Calculated properties

Crystal & Symmetry & System & Functional & Remark & Result \\
\hline
gas-phase reaction Al(N(CH3)2)2(Me-amd) → Al(CH3NC(CH2)NCH3)(N(CH3)2) + HN(CH3)2 & - & Me-amd: N,N'-dimethylacetamidinate & PBE0-D3(BJ) & not checked against measurements & molar reaction enthalpy at 298 K 224.0 kJ mol⁻¹; ΔS_rxn (298 K, 1 bar) 149 J/(mol K) \\
a shorted capacitor of polar (Pca21) Hf0.5Zr0.5O2 (111) between Ru(0001) electrodes & - & 6 cation planes thick, ordered alloy, hcp Ru strained to fit the film, abrupt single-domain model, polarization counted from cubic fluorite, with 1/2 N added for each outermost cation at its top interface, at the bottom electrode & PBEsol on r²SCAN+rVV10 geometries & the same calculation in r2SCAN+rVV10 missed its lab check; includes any change in the interface's bonding & n-type SBH difference between polarization states (away from minus toward the electrode) -0.15 eV \\
4H-SiC (P63mc) with Sn on 2.78% of the Si sites (1.3×10²¹ cm⁻³) & - & periodic array of neutral dopants, site beside 4 C (hexagonal), at the undoped r2SCAN lattice, site symmetry 3m, no spin-orbit coupling & HSE06 on r²SCAN geometries & not checked against measurements & theoretical host E_g without dopants 3.137 eV \\
bare NiAl(110) & - & I atom (in I3Ti; bonded to Ti, and to Ni of the surface) of reacted TiI4 (split into I3Ti (on Ni) and I (on Al and Ni)), coverage 1.08 per nm² & r²SCAN+rVV10 & other products may be lower & d(I–Ti) 2.65 Å; distance from adsorbate I to the bonded surface Ni atom 2.71 Å; z coordinate relative to the highest non-hydrogen atom of the slab without adsorbate 2.8 Å \\
hydroxylated (1-102) surface of α-Al2O3 at OH coverages of 4.1 nm⁻² (terminal) and 4.1 nm⁻² (bridging) & - & band of the bend of OH bonded to three Al (the higher in wavenumber of 2 such; 5 modes per cell), 1.2 nm² cell & r²SCAN+rVV10 & such values missed their lab check in r2SCAN+rVV10 & lower end of the band's harmonic frequency range 1239 cm⁻¹; harmonic frequency ω of the band's highest-frequency mode 1265 cm⁻¹ \\
low-density amorphous structure of InGaZnO4 at 4.75 grams per cubic centimetre & - & Zn atom (neighbours O at 1.93, 1.98, 2.04 and 2.09 Å; nearest metal Ga at 2.99 Å; 2.55 Å from the defect) at interstitial H (charge +1; as a hydroxyl; nearest metals Zn at 2.4 Å, In at 2.5 Å, Zn at 2.6 Å, Ga at 3.3 Å and Ga at 3.7 Å) & LAK on r²SCAN geometries & such values missed their lab check; a learned potential made the glass & zinc-67 quadrupolar coupling C_Q -14.9 MHz; η_Q 0.31 \\
amorphous Ga-Zn oxide (Ga:Zn = 2:1) & - & Ga atom (neighbours O at 1.85, 1.85, 1.86 and 1.87 Å; nearest metal Zn at 2.82 Å; 7.81 Å from the defect) at an O vacancy holding one H (charge 0; as H on metal; the missing O was bonded to 2 Ga and 1 Zn; nearest metals Ga at 1.9 Å, Ga at 2.0 Å, Zn at 2.1 Å, Ga at 2.6 Å and Zn at 3.1 Å) & HSE06 on r²SCAN geometries & not checked against measurements; a learned potential made the glass; this method's Ga and In couplings were 30 to 70% too small in two measured radicals; the isotropic part lacks core polarization; this form is never the stable one in HSE06 & ⁶⁹Ga Fermi-contact hyperfine constant 79.3 MHz; smallest-magnitude ⁶⁹Ga A-tensor principal value 75.9 MHz; ⁶⁹Ga hyperfine coupling A_yy (intermediate-magnitude principal value) 76.2 MHz; principal value of A(⁶⁹Ga) with the largest magnitude 85.6 MHz \\
Si–O bond scission by HF2⁻(aq) in the As-doped oxide cluster model SiF3-OAs(OH)2 & - & 3 further explicit waters, etchant at 1 mol/L, an alternative to the lowest path found, associative path & PBE0-D3(BJ)/SMD//B3LYP-D4 & this method missed its lab check & ΔG‡ at 25 °C (maximum rise in G from the reactants or any prior minimum) 31.9 kJ mol⁻¹ \\
hydroxylated α-cristobalite SiO2(101) (single silanols, 4.9 OH/nm²) & - & C atom (in C8H14HfNO; bonded to 3 H and O) of the adsorbed product of the step O-Hf(C5H5)(NMe2)2* + MeOH → O-Hf(C5H5)(NMe2)(OMe)* + HNMe2 (earlier: HfCp(NMe2)3 binds at O-H and loses NMe2 as HNMe2), coverage 0.61 per nm² & r²SCAN+rVV10 & the product may have lower forms & d(C–H) 1.09 Å; d(C–O) 1.41 Å; z coordinate relative to the highest non-hydrogen atom of the slab without adsorbate 1.8 Å \\
Si(111), with one H on each top Si atom & - & etch step (*Si)SiCl3 + HF(g) → *SiH + SiCl3F(g) (HF breaking the last Si-Si back bond), 1.15 nm² cell & RPBE//r²SCAN+rVV10 & r2SCAN+rVV10 missed its lab check on barriers & activation barrier relative to the adsorbed state 1.92 eV; E_TS − E_separated reactants 1.91 eV; activation energy of the reverse reaction, measured from the adsorbed products 3.28 eV \\
Cl⁻ + MoOBr⁺ ion-pair channel of gas-phase MoOClBr under electron impact & - & - & ωB97M-V//ωB97X-D3(BJ) & not checked against measurements & 0 K thermochemical limit for the reaction 9.00 eV \\
CuAl2 & I4/mcm, #140 & random distribution of interstitial hydrogen, 2.9 per 100 lattice sites & DFT (PBEsol) & - & shortest H–H distance 2.12 Å; closest H···Cu contact 3.16 Å; closest H···Al contact 1.65 Å; shortest Cu–Cu distance 2.40 Å; closest Cu···Al contact 2.48 Å; shortest Al–Al distance 2.69 Å \\
clean TiSi2(001) with the C54 structure & - & reaction [C4H7O]* + Hf(NMe2)4 → NMe2* + [C4H7O]Hf(NMe2)3* (Hf(NMe2)4 = tetrakis(dimethylamido)hafnium) at a full inhibitor layer of butanal (bound by butanal → C4H7O* + H*; 3.8 per nm²), 1.57 nm² cell, gas at 10 Pa & transition-state theory on r²SCAN+rVV10 & not checked against measurements; from a constrained structure, not a true saddle; the slab has a lower form; with estimated vibrations & log₁₀ of the Arrhenius prefactor for the surface reaction starting from the adsorbed state, in s⁻¹, at 250 °C 8.1; log10 of the forward rate constant from the adsorbed state (s⁻¹) at 250 °C -7.2 \\
zirconium-doped wurtzite GaN (18.8% of the cation sites) with 6.25% compensating cation vacancies & - & stress-free, one quasi-random Ga36Zr9N48 cell, uniform polarization reversal through the layered hexagonal structure & r²SCAN+rVV10 & this method missed its lab check; includes an atom's hop to another site; real films switch at far lower fields & intrinsic E_c from the steepest slope of the path (forward) 39.0 MV/cm; intrinsic switching field from the maximum slope of the energy path, backward 27.2 MV/cm \\
Si3Ge (P-4m2) with a substitutional C concentration of 7.5×10²⁰/cm³ (6.25% of Ge lattice sites) & - & ordered alloy, periodic array of neutral dopants, at the undoped r2SCAN lattice, no spin-orbit coupling & HSE06 on r²SCAN geometries & not checked against measurements & relative conduction band velocity at E_F assuming one electron per dopant (doped over undoped, with the dopant-array band-folding correction) 0.97; spectral weight retained by the unfolded CB at the energy that one electron per dopant would fill it to 92 %; C character of the CB (at E_F for 1 e⁻ per dopant) 1.6 %; pre-doping CB weight on the replaced atom at E_F for 1 e⁻ per dopant 1.7 % \\
GaMe3 adsorbed on bare TiN(111), ending in Ti & - & coverage 1.08 per nm², reacted: split into GaCH3 (on Ti) and 2 × CH3 (on Ti), 2 Ga-C bonds opened & rev-vdW-DF2 & the same calculation in r2SCAN+rVV10 missed its lab check; other products may be lower & ΔE_ads, reactive, from the gas phase (exothermic < 0) -5.14 eV \\